Relaxed structures from a DFT study of InMe3 adsorbed on bare Nb(110)

They can include metastable forms and reference structures, such as a clean host or a free molecule. Learned potentials proposed many of the starting structures, and made any amorphous part.

A slab (C3H9InNb64), relaxed in r2SCAN+rVV10 with the first 32 atoms held:
77
Lattice="11.4108 0 0 -3.8036 10.7582 0 0 0 28" pbc="T T F"
Nb 0.951 1.345 5
Nb 3.804 1.345 5
Nb 6.656 1.345 5
Nb 9.509 1.345 5
Nb 0 4.034 5
Nb 2.853 4.034 5
Nb 5.705 4.034 5
Nb 8.558 4.034 5
Nb -0.951 6.724 5
Nb 1.902 6.724 5
Nb 4.755 6.724 5
Nb 7.607 6.724 5
Nb -1.902 9.413 5
Nb 0.951 9.413 5
Nb 3.804 9.413 5
Nb 6.656 9.413 5
Nb 0 0 7.329
Nb 2.853 0 7.329
Nb 5.705 0 7.329
Nb 8.558 0 7.329
Nb -0.951 2.689 7.329
Nb 1.902 2.689 7.329
Nb 4.755 2.689 7.329
Nb 7.607 2.689 7.329
Nb -1.902 5.379 7.329
Nb 0.951 5.379 7.329
Nb 3.804 5.379 7.329
Nb 6.656 5.379 7.329
Nb -2.853 8.069 7.329
Nb 0 8.069 7.329
Nb 2.853 8.069 7.329
Nb 5.705 8.069 7.329
Nb 0.953 1.349 9.641
Nb 9.511 1.331 9.628
Nb 6.64 1.351 9.647
Nb -0.007 4.02 9.601
Nb 8.56 4.027 9.648
Nb 6.652 9.405 9.634
Nb 3.798 1.343 9.657
Nb 2.849 4.039 9.672
Nb 5.705 4.036 9.699
Nb -0.936 6.726 9.657
Nb 1.922 6.716 9.694
Nb 4.731 6.719 9.717
Nb 7.6 6.713 9.669
Nb -1.896 9.406 9.662
Nb 0.95 9.403 9.695
Nb 3.789 9.41 9.685
Nb 8.573 0.005 11.832
Nb 0.914 5.359 11.834
Nb 5.662 8.062 11.813
Nb 2.788 0.028 11.904
Nb 5.645 0.022 11.865
Nb 4.775 2.646 11.875
Nb 7.673 2.638 11.903
Nb -0.915 2.681 11.881
Nb 1.884 2.722 11.892
Nb 6.771 5.299 11.912
Nb 9.502 5.377 11.905
Nb -0.049 8.069 11.937
Nb 8.55 8.053 11.892
Nb 7.601 10.75 11.877
Nb 3.786 5.345 12.188
Nb 2.804 8.072 12.224
H 5.055 4.804 13.854
H 2.913 9.489 13.888
In 1.95 6.248 14.384
C 4.237 5.315 14.465
C 2.839 8.531 14.493
H 4.74 6.124 14.998
H 3.811 8.448 14.99
H 3.95 4.54 15.181
H 2.083 8.767 15.246
C 1.435 5.996 16.46
H 1.22 4.947 16.657
H 0.554 6.59 16.697
H 2.268 6.318 17.085

A slab (C3H9InNb64), relaxed in r2SCAN+rVV10 with the first 32 atoms held:
77
Lattice="11.4108 0 0 -3.8036 10.7582 0 0 0 28" pbc="T T F"
Nb 0.951 1.345 5
Nb 3.804 1.345 5
Nb 6.656 1.345 5
Nb 9.509 1.345 5
Nb 0 4.034 5
Nb 2.853 4.034 5
Nb 5.705 4.034 5
Nb 8.558 4.034 5
Nb -0.951 6.724 5
Nb 1.902 6.724 5
Nb 4.755 6.724 5
Nb 7.607 6.724 5
Nb -1.902 9.413 5
Nb 0.951 9.413 5
Nb 3.804 9.413 5
Nb 6.656 9.413 5
Nb 0 0 7.329
Nb 2.853 0 7.329
Nb 5.705 0 7.329
Nb 8.558 0 7.329
Nb -0.951 2.689 7.329
Nb 1.902 2.689 7.329
Nb 4.755 2.689 7.329
Nb 7.607 2.689 7.329
Nb -1.902 5.379 7.329
Nb 0.951 5.379 7.329
Nb 3.804 5.379 7.329
Nb 6.656 5.379 7.329
Nb -2.853 8.069 7.329
Nb 0 8.069 7.329
Nb 2.853 8.069 7.329
Nb 5.705 8.069 7.329
Nb 0.954 1.348 9.641
Nb 3.793 1.333 9.601
Nb -0.94 6.71 9.647
Nb -1.915 9.41 9.628
Nb 0.944 9.412 9.648
Nb 6.649 9.406 9.634
Nb 9.5 1.347 9.662
Nb 6.653 1.359 9.657
Nb 0 4.028 9.657
Nb 2.859 4.032 9.672
Nb 8.548 4.03 9.694
Nb 5.691 4.05 9.694
Nb 1.904 6.724 9.698
Nb 4.757 6.699 9.718
Nb 7.609 6.709 9.684
Nb 3.796 9.403 9.669
Nb 4.748 2.648 11.833
Nb 5.713 8.025 11.814
Nb -2.853 8.084 11.832
Nb 2.834 0.03 11.882
Nb -0.903 2.637 11.904
Nb 7.624 2.643 11.937
Nb 1.938 2.683 11.891
Nb -1.86 5.328 11.865
Nb 0.903 5.384 11.875
Nb -0.07 8.113 11.903
Nb 2.739 8.149 11.911
Nb 4.742 10.744 11.892
Nb 7.601 10.749 11.877
Nb 1.903 10.751 11.904
Nb 3.778 5.35 12.191
Nb 6.675 5.334 12.223
H 7.972 5.922 13.884
H 2.845 6.357 13.859
In 5.249 3.917 14.383
C 7.1 5.521 14.491
C 3.597 5.753 14.469
H 6.692 6.402 14.995
H 4.189 6.495 15.009
H 7.583 4.886 15.238
H 2.961 5.218 15.179
C 5.193 3.343 16.458
H 6.05 2.712 16.689
H 4.279 2.787 16.658
H 5.22 4.234 17.085

A slab (C3H9InNb64), relaxed in r2SCAN+rVV10 with the first 32 atoms held:
77
Lattice="11.4108 0 0 -3.8036 10.7582 0 0 0 28" pbc="T T F"
Nb 0.951 1.345 5
Nb 3.804 1.345 5
Nb 6.656 1.345 5
Nb 9.509 1.345 5
Nb 0 4.034 5
Nb 2.853 4.034 5
Nb 5.705 4.034 5
Nb 8.558 4.034 5
Nb -0.951 6.724 5
Nb 1.902 6.724 5
Nb 4.755 6.724 5
Nb 7.607 6.724 5
Nb -1.902 9.413 5
Nb 0.951 9.413 5
Nb 3.804 9.413 5
Nb 6.656 9.413 5
Nb 0 0 7.329
Nb 2.853 0 7.329
Nb 5.705 0 7.329
Nb 8.558 0 7.329
Nb -0.951 2.689 7.329
Nb 1.902 2.689 7.329
Nb 4.755 2.689 7.329
Nb 7.607 2.689 7.329
Nb -1.902 5.379 7.329
Nb 0.951 5.379 7.329
Nb 3.804 5.379 7.329
Nb 6.656 5.379 7.329
Nb -2.853 8.069 7.329
Nb 0 8.069 7.329
Nb 2.853 8.069 7.329
Nb 5.705 8.069 7.329
Nb 9.498 1.358 9.65
Nb 4.766 6.735 9.599
Nb 7.608 6.718 9.639
Nb -1.893 9.421 9.632
Nb 3.811 9.414 9.65
Nb 6.666 9.418 9.629
Nb 6.651 1.345 9.696
Nb 0.952 1.357 9.684
Nb 3.8 1.361 9.72
Nb 0.016 4.039 9.69
Nb 2.86 4.019 9.7
Nb 5.693 4.031 9.675
Nb 8.563 4.039 9.655
Nb -0.944 6.724 9.663
Nb 1.904 6.716 9.659
Nb 0.958 9.425 9.668
Nb 2.867 0.025 11.818
Nb 3.807 5.426 11.823
Nb 7.586 10.754 11.829
Nb 7.637 2.69 11.868
Nb 10.435 2.732 11.853
Nb 0.938 5.431 11.936
Nb 6.628 5.382 11.88
Nb 9.465 5.426 11.903
Nb 5.723 8.036 11.881
Nb -2.847 8.079 11.878
Nb 0.002 8.096 11.897
Nb 2.855 8.074 11.907
Nb 2.016 10.684 11.912
Nb 4.824 10.713 11.904
Nb 1.883 2.726 12.227
Nb 4.767 2.717 12.214
H 5.764 1.821 13.899
H 1.632 1.361 14.025
In 3.234 4.208 14.376
C 1.619 2.382 14.496
C 4.981 2.414 14.483
H 0.574 2.647 14.688
H 4.422 1.661 15.045
H 5.584 3.003 15.178
H 2.095 2.212 15.466
C 3.317 4.834 16.437
H 4.052 5.629 16.549
H 2.34 5.207 16.742
H 3.595 3.991 17.069

A slab (C3H9InNb64), relaxed in r2SCAN+rVV10 with the first 32 atoms held:
77
Lattice="11.4108 0 0 -3.8036 10.7582 0 0 0 28" pbc="T T F"
Nb 0.951 1.345 5
Nb 3.804 1.345 5
Nb 6.656 1.345 5
Nb 9.509 1.345 5
Nb 0 4.034 5
Nb 2.853 4.034 5
Nb 5.705 4.034 5
Nb 8.558 4.034 5
Nb -0.951 6.724 5
Nb 1.902 6.724 5
Nb 4.755 6.724 5
Nb 7.607 6.724 5
Nb -1.902 9.413 5
Nb 0.951 9.413 5
Nb 3.804 9.413 5
Nb 6.656 9.413 5
Nb 0 0 7.329
Nb 2.853 0 7.329
Nb 5.705 0 7.329
Nb 8.558 0 7.329
Nb -0.951 2.689 7.329
Nb 1.902 2.689 7.329
Nb 4.755 2.689 7.329
Nb 7.607 2.689 7.329
Nb -1.902 5.379 7.329
Nb 0.951 5.379 7.329
Nb 3.804 5.379 7.329
Nb 6.656 5.379 7.329
Nb -2.853 8.069 7.329
Nb 0 8.069 7.329
Nb 2.853 8.069 7.329
Nb 5.705 8.069 7.329
Nb 3.786 1.349 9.643
Nb 0.001 4.049 9.617
Nb -0.955 6.717 9.622
Nb 1.888 6.718 9.617
Nb 7.625 6.732 9.638
Nb 0.949 9.427 9.643
Nb 0.943 1.347 9.665
Nb 9.513 1.336 9.69
Nb 6.658 1.362 9.674
Nb 2.85 4.042 9.663
Nb 5.708 4.036 9.706
Nb 8.558 4.02 9.672
Nb 4.773 6.717 9.677
Nb -1.889 9.405 9.664
Nb 3.807 9.412 9.658
Nb 6.667 9.412 9.689
Nb 2.855 8.044 11.846
Nb 2.867 0.024 11.901
Nb 5.707 0.039 11.868
Nb -0.948 2.701 11.933
Nb 1.881 2.708 11.889
Nb -1.895 5.372 11.857
Nb 0.912 5.397 11.892
Nb 3.714 5.447 11.903
Nb 6.666 5.371 11.944
Nb -2.803 8.017 11.902
Nb 0.024 8.077 11.921
Nb 5.716 8.072 11.93
Nb -3.695 10.695 11.89
Nb 4.727 2.742 11.957
Nb 7.632 2.661 12.048
Nb 4.769 10.755 12.023
C 9.224 1.665 13.701
C 6.098 3.781 13.672
H 9.293 0.586 14.022
H 10.232 2.039 14.027
H 5.119 3.421 14.077
H 6.164 4.802 14.113
H 6.839 3.2 14.25
In 3.036 9.535 14.269
H 8.551 2.103 14.449
C 3.18 9.622 16.421
H 4.126 10.078 16.712
H 3.13 8.612 16.828
H 2.355 10.211 16.822

A slab (C3H9InNb64), relaxed in r2SCAN+rVV10 with the first 32 atoms held:
77
Lattice="11.4108 0 0 -3.8036 10.7582 0 0 0 28" pbc="T T F"
Nb 0.951 1.345 5
Nb 3.804 1.345 5
Nb 6.656 1.345 5
Nb 9.509 1.345 5
Nb 0 4.034 5
Nb 2.853 4.034 5
Nb 5.705 4.034 5
Nb 8.558 4.034 5
Nb -0.951 6.724 5
Nb 1.902 6.724 5
Nb 4.755 6.724 5
Nb 7.607 6.724 5
Nb -1.902 9.413 5
Nb 0.951 9.413 5
Nb 3.804 9.413 5
Nb 6.656 9.413 5
Nb 0 0 7.329
Nb 2.853 0 7.329
Nb 5.705 0 7.329
Nb 8.558 0 7.329
Nb -0.951 2.689 7.329
Nb 1.902 2.689 7.329
Nb 4.755 2.689 7.329
Nb 7.607 2.689 7.329
Nb -1.902 5.379 7.329
Nb 0.951 5.379 7.329
Nb 3.804 5.379 7.329
Nb 6.656 5.379 7.329
Nb -2.853 8.069 7.329
Nb 0 8.069 7.329
Nb 2.853 8.069 7.329
Nb 5.705 8.069 7.329
Nb 0.942 1.352 9.649
Nb 0 4.029 9.642
Nb 5.722 4.023 9.618
Nb -1.91 9.419 9.619
Nb 3.804 9.422 9.638
Nb 6.643 9.423 9.648
Nb 3.818 1.33 9.672
Nb 6.666 1.336 9.65
Nb 9.503 1.355 9.666
Nb 2.863 4.039 9.66
Nb 8.552 4.041 9.659
Nb -0.955 6.728 9.679
Nb 1.903 6.723 9.707
Nb 4.752 6.72 9.662
Nb 7.605 6.728 9.682
Nb 0.964 9.403 9.674
Nb 5.697 0.01 11.94
Nb 11.381 0.028 11.878
Nb -0.941 2.72 11.9
Nb 1.958 2.684 11.89
Nb 4.852 2.694 11.897
Nb 7.613 2.687 11.919
Nb -1.852 5.341 11.879
Nb 3.83 5.366 11.944
Nb -0.077 8.123 11.902
Nb 5.665 8.084 11.908
Nb 8.528 8.081 11.949
Nb -0.966 10.706 11.898
Nb 4.733 10.748 11.899
Nb 0.96 5.387 11.962
Nb 6.68 5.373 11.955
Nb 2.852 8.065 11.965
C 7.065 7.097 13.65
C 2.434 6.358 13.667
H 1.5 5.944 14.116
H 7.008 6.086 14.116
H 2.496 7.36 14.146
H 7.985 7.515 14.12
H 6.241 7.661 14.137
In 3.531 1.581 14.244
H 3.242 5.775 14.162
C 3.637 1.473 16.397
H 3.948 0.471 16.693
H 2.66 1.692 16.826
H 4.364 2.199 16.761

A slab (C3H9InNb64), relaxed in r2SCAN+rVV10 with the first 32 atoms held:
77
Lattice="11.4108 0 0 -3.8036 10.7582 0 0 0 28" pbc="T T F"
Nb 0.951 1.345 5
Nb 3.804 1.345 5
Nb 6.656 1.345 5
Nb 9.509 1.345 5
Nb 0 4.034 5
Nb 2.853 4.034 5
Nb 5.705 4.034 5
Nb 8.558 4.034 5
Nb -0.951 6.724 5
Nb 1.902 6.724 5
Nb 4.755 6.724 5
Nb 7.607 6.724 5
Nb -1.902 9.413 5
Nb 0.951 9.413 5
Nb 3.804 9.413 5
Nb 6.656 9.413 5
Nb 0 0 7.329
Nb 2.853 0 7.329
Nb 5.705 0 7.329
Nb 8.558 0 7.329
Nb -0.951 2.689 7.329
Nb 1.902 2.689 7.329
Nb 4.755 2.689 7.329
Nb 7.607 2.689 7.329
Nb -1.902 5.379 7.329
Nb 0.951 5.379 7.329
Nb 3.804 5.379 7.329
Nb 6.656 5.379 7.329
Nb -2.853 8.069 7.329
Nb 0 8.069 7.329
Nb 2.853 8.069 7.329
Nb 5.705 8.069 7.329
Nb 9.507 1.348 9.641
Nb -0.009 4.03 9.631
Nb 5.713 4.037 9.633
Nb 8.553 4.044 9.633
Nb 4.764 6.719 9.648
Nb 7.597 6.725 9.645
Nb 3.817 9.413 9.638
Nb 6.658 9.412 9.649
Nb 0.952 1.344 9.669
Nb 3.798 1.349 9.691
Nb 6.652 1.335 9.651
Nb 2.866 4.026 9.667
Nb -0.954 6.745 9.679
Nb 1.913 6.714 9.684
Nb -1.909 9.427 9.681
Nb 0.943 9.412 9.698
Nb 7.614 2.676 11.847
Nb 11.331 0.049 11.891
Nb 1.846 2.743 11.915
Nb 4.75 2.66 11.94
Nb 10.422 2.727 11.887
Nb 0.951 5.344 11.894
Nb -1.901 5.395 11.867
Nb 3.84 5.359 11.936
Nb 6.674 5.371 11.88
Nb -2.867 8.133 11.929
Nb 2.934 8.054 11.91
Nb 5.727 8.05 11.918
Nb 1.928 10.721 11.941
Nb 4.758 10.742 11.893
Nb 2.792 0.042 12.019
Nb 0.074 8.046 11.997
C 4.436 1.013 13.683
C -1.43 8.968 13.674
H 4.625 2.025 14.113
H -2.321 8.434 14.086
H 5.196 0.376 14.185
H 3.481 0.745 14.174
H -0.573 8.433 14.152
H -1.485 9.929 14.216
In 2.053 6.621 14.255
C 1.953 6.635 16.411
H 1.205 7.353 16.745
H 1.682 5.641 16.767
H 2.926 6.912 16.818

The free adsorbate (C3H9In), relaxed in r2SCAN+rVV10:
13
C3H9In
In -0.024 -0.01 0
C 0.017 2.053 -0.669
H -0.036 2.093 -1.759
H 0.957 2.522 -0.372
H -0.808 2.632 -0.257
C -1.559 -0.697 1.369
H -2.482 -0.132 1.244
H -1.213 -0.552 2.395
H -1.765 -1.758 1.232
C 1.517 -1.367 -0.699
H 1.558 -1.36 -1.789
H 2.492 -1.037 -0.335
H 1.346 -2.387 -0.359

A slab (C3H9InNb64), relaxed in rev-vdW-DF2 with the first 32 atoms held:
77
Lattice="11.4062 0 0 -3.8021 10.7539 0 0 0 27.9888" pbc="T T F"
Nb 0.951 1.345 4.998
Nb 3.803 1.345 4.998
Nb 6.653 1.345 4.998
Nb 9.505 1.345 4.998
Nb 0 4.032 4.998
Nb 2.852 4.032 4.998
Nb 5.703 4.032 4.998
Nb 8.555 4.032 4.998
Nb -0.951 6.721 4.998
Nb 1.901 6.721 4.998
Nb 4.753 6.721 4.998
Nb 7.604 6.721 4.998
Nb -1.901 9.409 4.998
Nb 0.951 9.409 4.998
Nb 3.803 9.409 4.998
Nb 6.653 9.409 4.998
Nb 0 0 7.326
Nb 2.852 0 7.326
Nb 5.703 0 7.326
Nb 8.555 0 7.326
Nb -0.951 2.688 7.326
Nb 1.901 2.688 7.326
Nb 4.753 2.688 7.326
Nb 7.604 2.688 7.326
Nb -1.901 5.377 7.326
Nb 0.951 5.377 7.326
Nb 3.803 5.377 7.326
Nb 6.653 5.377 7.326
Nb -2.852 8.066 7.326
Nb 0 8.066 7.326
Nb 2.852 8.066 7.326
Nb 5.703 8.066 7.326
Nb 0.954 1.346 9.648
Nb 9.504 1.333 9.637
Nb -0.008 4.019 9.61
Nb 6.649 9.398 9.642
Nb 3.801 1.341 9.662
Nb 6.636 1.351 9.653
Nb 2.849 4.042 9.677
Nb 5.696 4.041 9.698
Nb 8.551 4.031 9.655
Nb -0.934 6.725 9.662
Nb 1.922 6.711 9.697
Nb 4.726 6.719 9.717
Nb 7.597 6.712 9.668
Nb -1.892 9.404 9.668
Nb 0.957 9.396 9.697
Nb 3.79 9.403 9.681
Nb 0.917 5.36 11.844
Nb 5.671 8.05 11.839
Nb 4.767 10.752 11.836
Nb 2.806 0.02 11.907
Nb 5.655 0.019 11.872
Nb -0.924 2.686 11.881
Nb 1.89 2.719 11.888
Nb 4.77 2.658 11.881
Nb 7.65 2.652 11.904
Nb 6.744 5.316 11.91
Nb 9.502 5.377 11.905
Nb -0.041 8.065 11.944
Nb 8.549 8.051 11.895
Nb 7.597 10.75 11.878
Nb 3.777 5.364 12.201
Nb 2.821 8.069 12.212
H 5.018 4.793 13.889
H 3.006 9.504 13.877
In 1.906 6.307 14.393
C 4.174 5.278 14.496
C 2.852 8.565 14.506
H 3.804 8.435 15.046
H 4.663 6.073 15.079
H 3.851 4.474 15.176
H 2.073 8.859 15.226
C 1.34 6.043 16.47
H 1.097 4.988 16.646
H 0.459 6.66 16.686
H 2.173 6.345 17.118

A slab (C3H9InNb64), relaxed in vdW-DF2 with the first 32 atoms held:
77
Lattice="11.7131 0 0 -3.9044 11.0433 0 0 0 28.742" pbc="T T F"
Nb 0.976 1.381 5.133
Nb 3.905 1.381 5.133
Nb 6.832 1.381 5.133
Nb 9.761 1.381 5.133
Nb 0 4.141 5.133
Nb 2.929 4.141 5.133
Nb 5.856 4.141 5.133
Nb 8.785 4.141 5.133
Nb -0.976 6.902 5.133
Nb 1.952 6.902 5.133
Nb 4.881 6.902 5.133
Nb 7.809 6.902 5.133
Nb -1.952 9.662 5.133
Nb 0.976 9.662 5.133
Nb 3.905 9.662 5.133
Nb 6.832 9.662 5.133
Nb 0 0 7.523
Nb 2.929 0 7.523
Nb 5.856 0 7.523
Nb 8.785 0 7.523
Nb -0.976 2.76 7.523
Nb 1.952 2.76 7.523
Nb 4.881 2.76 7.523
Nb 7.809 2.76 7.523
Nb -1.952 5.521 7.523
Nb 0.976 5.521 7.523
Nb 3.905 5.521 7.523
Nb 6.832 5.521 7.523
Nb -2.929 8.283 7.523
Nb 0 8.283 7.523
Nb 2.929 8.283 7.523
Nb 5.856 8.283 7.523
Nb 0.97 1.388 9.914
Nb 3.895 1.391 9.906
Nb 6.833 1.377 9.919
Nb 9.769 1.377 9.891
Nb 0.013 4.13 9.911
Nb 2.927 4.143 9.904
Nb 5.864 4.138 9.922
Nb 8.795 4.124 9.892
Nb -0.969 6.904 9.938
Nb 1.964 6.893 9.916
Nb 7.817 6.9 9.933
Nb -1.975 9.67 9.921
Nb 0.962 9.674 9.904
Nb 6.822 9.672 9.91
Nb 4.878 6.904 9.973
Nb 3.904 9.655 9.956
Nb 2.893 0.037 12.207
Nb 5.785 0.026 12.23
Nb 11.657 0.002 12.198
Nb -0.956 2.719 12.215
Nb 1.958 2.8 12.21
Nb 4.885 2.763 12.181
Nb 7.841 2.751 12.18
Nb 1.023 5.535 12.229
Nb 6.901 5.467 12.239
Nb 9.773 5.483 12.227
Nb -2.913 8.258 12.219
Nb -0.043 8.348 12.203
Nb 3.914 5.546 12.28
Nb 5.891 8.236 12.261
Nb 2.881 8.324 12.284
Nb 4.874 11.004 12.262
C 5.515 6.483 14.086
C 3.275 10.089 14.085
H 4.574 6.094 14.522
H 5.612 7.497 14.527
H 3.197 9.085 14.548
H 4.22 10.495 14.498
H 6.311 5.895 14.577
H 2.481 10.68 14.576
In -0.468 6.591 14.665
C -0.681 6.819 16.882
H -0.658 7.88 17.129
H -1.632 6.385 17.189
H 0.141 6.302 17.375

A slab (C3H9InNb64), relaxed in rev-vdW-DF2 with the first 32 atoms held:
77
Lattice="11.4062 0 0 -3.8021 10.7539 0 0 0 27.9888" pbc="T T F"
Nb 0.951 1.345 4.998
Nb 3.803 1.345 4.998
Nb 6.653 1.345 4.998
Nb 9.505 1.345 4.998
Nb 0 4.032 4.998
Nb 2.852 4.032 4.998
Nb 5.703 4.032 4.998
Nb 8.555 4.032 4.998
Nb -0.951 6.721 4.998
Nb 1.901 6.721 4.998
Nb 4.753 6.721 4.998
Nb 7.604 6.721 4.998
Nb -1.901 9.409 4.998
Nb 0.951 9.409 4.998
Nb 3.803 9.409 4.998
Nb 6.653 9.409 4.998
Nb 0 0 7.326
Nb 2.852 0 7.326
Nb 5.703 0 7.326
Nb 8.555 0 7.326
Nb -0.951 2.688 7.326
Nb 1.901 2.688 7.326
Nb 4.753 2.688 7.326
Nb 7.604 2.688 7.326
Nb -1.901 5.377 7.326
Nb 0.951 5.377 7.326
Nb 3.803 5.377 7.326
Nb 6.653 5.377 7.326
Nb -2.852 8.066 7.326
Nb 0 8.066 7.326
Nb 2.852 8.066 7.326
Nb 5.703 8.066 7.326
Nb -0.002 4.029 9.648
Nb 5.721 4.021 9.626
Nb -1.904 9.412 9.624
Nb 3.797 9.42 9.645
Nb 3.814 1.333 9.68
Nb 6.661 1.337 9.656
Nb 0.941 1.352 9.655
Nb 9.499 1.353 9.669
Nb 2.859 4.036 9.666
Nb 8.549 4.038 9.663
Nb -0.953 6.724 9.68
Nb 1.903 6.72 9.707
Nb 4.75 6.719 9.666
Nb 7.602 6.725 9.685
Nb 0.964 9.401 9.676
Nb 6.641 9.42 9.654
Nb 5.691 0.013 11.944
Nb 11.376 0.021 11.883
Nb -0.932 2.713 11.902
Nb 1.943 2.691 11.904
Nb 4.839 2.694 11.909
Nb 7.612 2.684 11.92
Nb -1.858 5.343 11.885
Nb 3.838 5.362 11.936
Nb -0.065 8.112 11.905
Nb 5.658 8.083 11.909
Nb 8.531 8.068 11.949
Nb -0.972 10.706 11.899
Nb 4.729 10.745 11.904
Nb 0.962 5.39 11.965
Nb 6.685 5.372 11.959
Nb 2.84 8.063 11.969
C 2.462 6.334 13.671
C 7.041 7.112 13.654
H 1.528 5.906 14.128
H 6.978 6.096 14.129
H 7.963 7.539 14.129
H 6.203 7.684 14.131
H 3.288 5.746 14.153
H 2.527 7.341 14.159
In 3.521 1.566 14.264
C 3.61 1.418 16.433
H 4.659 1.345 16.746
H 3.065 0.521 16.754
H 3.15 2.307 16.882

A slab (C3H9InNb64), relaxed in vdW-DF2 with the first 32 atoms held:
77
Lattice="11.7131 0 0 -3.9044 11.0433 0 0 0 28.742" pbc="T T F"
Nb 0.976 1.381 5.133
Nb 3.905 1.381 5.133
Nb 6.832 1.381 5.133
Nb 9.761 1.381 5.133
Nb 0 4.141 5.133
Nb 2.929 4.141 5.133
Nb 5.856 4.141 5.133
Nb 8.785 4.141 5.133
Nb -0.976 6.902 5.133
Nb 1.952 6.902 5.133
Nb 4.881 6.902 5.133
Nb 7.809 6.902 5.133
Nb -1.952 9.662 5.133
Nb 0.976 9.662 5.133
Nb 3.905 9.662 5.133
Nb 6.832 9.662 5.133
Nb 0 0 7.523
Nb 2.929 0 7.523
Nb 5.856 0 7.523
Nb 8.785 0 7.523
Nb -0.976 2.76 7.523
Nb 1.952 2.76 7.523
Nb 4.881 2.76 7.523
Nb 7.809 2.76 7.523
Nb -1.952 5.521 7.523
Nb 0.976 5.521 7.523
Nb 3.905 5.521 7.523
Nb 6.832 5.521 7.523
Nb -2.929 8.283 7.523
Nb 0 8.283 7.523
Nb 2.929 8.283 7.523
Nb 5.856 8.283 7.523
Nb 0.969 1.387 9.907
Nb 3.919 1.367 9.94
Nb 6.837 1.375 9.914
Nb 9.755 1.39 9.925
Nb 0.004 4.136 9.904
Nb 2.938 4.144 9.919
Nb 5.872 4.13 9.886
Nb 8.778 4.147 9.919
Nb -0.979 6.905 9.935
Nb 4.877 6.899 9.92
Nb 7.806 6.905 9.947
Nb -1.958 9.667 9.884
Nb 0.988 9.655 9.932
Nb 3.901 9.67 9.9
Nb 6.82 9.672 9.906
Nb 1.955 6.9 9.966
Nb 11.681 0.026 12.181
Nb -0.948 2.789 12.209
Nb 1.992 2.76 12.213
Nb 4.972 2.77 12.228
Nb 7.81 2.767 12.218
Nb -1.891 5.482 12.182
Nb 3.932 5.509 12.244
Nb -0.087 8.334 12.198
Nb 5.811 8.303 12.216
Nb -0.99 10.989 12.226
Nb 1.949 11.04 12.24
Nb 4.855 11.027 12.204
Nb 0.997 5.519 12.281
Nb 6.85 5.515 12.27
Nb 2.929 8.277 12.277
Nb 8.756 8.29 12.265
C 2.553 6.493 14.089
C 7.201 7.318 14.069
H 1.619 6.076 14.518
H 7.14 6.303 14.51
H 2.608 7.506 14.535
H 8.125 7.735 14.516
H 6.38 7.881 14.55
H 3.362 5.925 14.582
In 3.494 1.698 14.66
C 3.702 1.514 16.882
H 3.633 0.461 17.154
H 4.671 1.913 17.177
H 2.903 2.077 17.363
